First-principles data

Q: What does ωB97M-V//r2SCAN+rVV10 give for the reaction O-Mn(C5H5)* + H2O → O-Mn(OH)* + CpH (co-reactant's ligand exchange; following O-H* + MnCp2 → O-Mn(C5H5)* + CpH; the grafted Mn is bonded to one O and one OH of the surface) on α-cristobalite SiO2(101) with 4.9 single Si-OH groups per nm² (1.63 nm² surface cell) (remark: r2SCAN+rVV10 missed its lab check on barriers; a lower path may exist; the reference surface isn't in its lowest form; the reference surface relaxed to a lower form)?
A: The activation barrier (from the adsorbed state) is 0.86 eV, the transition-state energy (relative to the separated reactants) is 0.11 eV, the reverse barrier (from the adsorbed products) is 0.63 eV and the overall barrier (largest rise from any state to a later one, desorption included) is 0.95 eV.

Q: What does rev-vdW-DF2 on r2SCAN+rVV10 geometries give for one Zn atom on free-standing monolayer 1H-WSe2 with O in place of one Se of the upper face (remark: the same calculation in r2SCAN+rVV10 missed its lab check)?
A: The binding energy (at its deepest site, against the free atom, positive if bound) is 0.27 eV, the energy relative to the free atom (at the transition state for passing through) is 4.29 eV, the energy relative to an adatom on the pristine sheet (at its deepest site) is -0.12 eV and the energy relative to an adatom on the pristine sheet (at the transition state for passing through) is 4.44 eV.

Q: What does hybrid DFT (HSE06) give for the Co_Ga defect in cubic GaP (spin state with total moment 2 μB for defect charge 0 and 3 μB for defect charge -1) (remark: depends on the cell's size; such values missed their lab check)?
A: The emission width at 0 K (electron capture at charge 0) is 0.11 eV.

Task: estimate the LAK ΔSCF on r2SCAN geometries result for a Ga atom (neighbours O at 1.85, 1.86 and 1.91 Å; H at 1.54 Å; nearest metal Zn at 3.04 Å; 1.54 Å from the defect) at interstitial H (charge -1; as H on metal; nearest metals Ga at 1.5 Å, Zn at 2.2 Å, Ga at 2.7 Å, Ga at 3.2 Å and Zn at 3.7 Å) in amorphous Ga-Zn mixed oxide with a molar Ga-to-Zn ratio of 2:1 (remark: not checked against measurements; a learned potential made the glass; usually not the lowest form at this charge; without the cell's charged background, about 0.2 eV higher per unit of positive charge).
Answer: core-level Ga 2p binding-energy shift (relative to its element's mean in the defect-free film) 0.27 eV